optB88-vdW//r²SCAN+rVV10 gives the reaction Ru(tmm)(CO)3 → Ru(tmm)(CO)2* + CO (Ru(tmm)(CO)3 = tricarbonyl(trimethylenemethane)ruthenium) on (3 NH2 + 1 NH3) per 4 top Al atoms on AlN(0001) (1.00 nm² cell) (remark: not checked against measurements; the polar slab has an unscreened field) a reaction energy (from the separated reactants to the adsorbed products) of 0.39 eV, a reaction energy (from the separated reactants to the separated products) of 0.62 eV and a desorption energy of the gaseous product of 0.23 eV.

scalar-relativistic PBE0 gives the C + Bi system (two neutral atoms in free space) (lowest electronic state found, head-on collision, by centre-of-mass energy) (remark: not checked against measurements) a distance of closest approach (at 300 eV) of 0.685 Å, a distance of closest approach (at 1000 eV) of 0.4687 Å and a distance of closest approach (at 3000 eV) of 0.3094 Å.

r²SCAN ΔSCF on HSE06 geometries predicts that an O atom (bonded to 2 Si at 1.66 to 1.69 Å and 1 Zr at 2.49 Å; 0.6 Å into the amorphous SiO2 from the SiO2/ZrO2 interface nearest the channel's lower face) in a stack of ZrO2-on-SiO2 dielectric stack on the (001) surface of silicon (remark: atoms' shifts narrowly missed their lab check; one small model of the interface) has a core-level O 1s binding-energy shift (relative to the mean line inside the amorphous SiO2 on the channel's upper face) of 0.47 eV.

r²SCAN-D4//ωB97X-D3(BJ) predicts that Hf(SiH3)4 → Hf(SiH3)3 + SiH3 (gas phase) (remark: not checked against measurements) has a bond dissociation energy at 0 K of 2.48 eV.

HISS predicts that Br_O in monoclinic hafnium oxide (on the O site with 3 Hf neighbours at a mean 2.08 Å, net spin 1 μB at charge +2 and 0 μB at charge +1) (remark: it has rearranged away from the named sites; one charge is never the lowest (negative U)) has a mass-weighted displacement ΔQ between the charge states (+2/+1) of 4.37 amu^½ Å and a largest displacement of an atom between the charge states (+2/+1) of 0.32 Å.

r²SCAN+rVV10 gives the short-circuited TiN(111)/wz-Al0.67Sc0.33N(0001)/TiN(111) heterostructure with each electrode terminated by its Ti plane (12 cation planes thick, ordered alloy with zigzag chains of the rarer cation, rock-salt TiN strained to fit the film, abrupt single-domain model, at the interface that the polarization points away from) (remark: not checked against measurements; the electrode is strained by up to 5.6%) a distance from the film's outermost cations to the electrode's first plane of 2.46 Å, a buckling of the electrode's first plane of 0.09 Å, a Bader charge of the nearer half of the electrode of 5.88 e/nm², a mean Bader charge of the film's outermost N of -2.18 e and a greatest height of the film's N beyond its outermost cations of 0.85 Å.

PBEsol gives Hf0.5Zr0.5O2:Ge (Pca2₁, Ge on 6.25% of cation sites) ((001) film at 0% biaxial strain, one quasi-random Hf15Zr15Ge2O64 cell, uniform polarization reversal with oxygen crossing the cation planes, through Pbcm) (remark: the same calculation in r2SCAN+rVV10 missed its lab check; real films switch at far lower fields) an intrinsic coercive field from the path's steepest slope (forward) of 18.0 MV/cm and an intrinsic coercive field from the path's steepest slope (backward) of 18.2 MV/cm.

r2SCAN predicts that a Zn atom (bonded to 4 O and 1 H; to 4 O without the defect; 1.92 Å from the defect) at interstitial H (charge -1; as H on metal; nearest metals Ga at 1.6 Å, Zn at 1.9 Å, Ga at 2.5 Å, Zn at 3.2 Å and Zn at 3.5 Å) in a-In–Ga–Zn–O with cation ratio In:Ga:Zn = 1:3:6 (remark: such values missed their lab check; a learned potential made the glass; usually not the lowest form at this charge) has a quadrupole coupling C_Q of ⁶⁷Zn of -18.0 MHz and a field-gradient asymmetry η of 0.57.